Computed values

## orthorhombic NbV₂Si₆ in C222, No. 21
PBEsol results
mean atomic volume: 13.1 Å3/atom

## monoclinic In₂AlGaO₆ in Cm, No. 8
PBEsol results
mean atomic volume: 12.1 Å3/atom